Simulation summary

Compound, Symmetry, Theory, Result
BaCr₂Te₄, Pnma, DFT-r2SCAN, ρ 6.16 g/cm3; formation energy with respect to competing phases 31 meV/atom; atomisation energy per atom 3.49 eV per atom
Na₂Ba₉Ni₄O₁₈, P321, DFT-r2SCAN, atomic volume 14.9 Å^3/atom
NaReSiO₆, P1̄, DFT-r2SCAN, ρ 4.16 g/cm3; formation energy with respect to competing phases 45 meV/atom; atomisation energy per atom 5.65 eV per atom
Mn₂Sc₂S₅, C2/m, r2SCAN+rVV10, maximum on-site magnetic moment 4.24 Bohr magnetons; spontaneous magnetization 0.00 T; energy gain of the FM state over the most stable alternative spin configuration -70.3 meV per magnetic atom
Pb₅SnO₈, P2/m, DFT-HSE06, computed min. direct gap 2.26 eV
Li₈Mn₃Hf₄O₁₅, Cm, r2SCAN+U, magnetization allowing for noncollinear spins 0.00 T; net magnetic moment per magnetic atom with unconstrained spin directions 0.00 Bohr magnetons
Ba₂HfIrO₆, P6₃/mmc, DFT-r2SCAN, ρ 8.55 g/cm3; formation energy with respect to competing phases 9 meV/atom; atomisation energy per atom 6.21 eV per atom; density of states at the Fermi level 0.21 per eV per atom
SrY₂NiO₅, P2₁2₁2₁, r2SCAN+U, atomic volume 13.2 Å^3/atom